DFT results

crystal & case & method & remark & pre-reaction adsorption energy, negative when bound [eV] & E$_{rxn}$ (separated products vs. separated reactants) [eV] & energy of the adsorbed products relative to the separated reactants, before desorption [eV] & energy cost of desorbing the gaseous product from the surface [eV] \\
\hline
Si(100)-(2×1), with one NH2 and one H on each dimer, and every NH2 on the same side of the row & reaction N-H* + InMe3 → N-InMe2* + CH4 (first ligand exchange), 1.18 nm² cell & RPBE//r2SCAN+rVV10 & not checked against measurements & 0.02 & -0.83 & -0.76 & -0.07 \\